GaAlP2 [#156], -2% equibiaxial strain in (0001) by PBEsol => volume 19.7 Å³ per atom